Simulation summary

YSc2N3 (Cmcm), C substituting for N (next to 4 Sc and 2 Y), 4.17% C
functional: DFT (r2SCAN)
remark: doubtful
net spin moment of the cell: 0.222 μB
largest spin moment on one atom: 0.070 μB

NbFeB (P31m), neutral Fe vacancy, 27-atom cell
functional: DFT (PBE)
remark: doubtful
net spin moment of the cell: 3.657 μB

Mg$_{3}$ZnS$_{4}$ (Pm$\bar{3}$m, cubic), Zn-site Ag (AgZn), site fraction 1/4
functional: WC
remark: doubtful
net spin moment of the cell: 0.407 μB
largest spin moment on one atom: 0.062 μB

Cu$_{2}$InGaO$_{4}$ (C2/m, monoclinic), neutral In-site vacancy (VIn), 32-atom supercell
functional: DFT (r2SCAN)
remark: doubtful
net spin moment of the cell: 3 μB
largest spin moment on one atom: 0.291 μB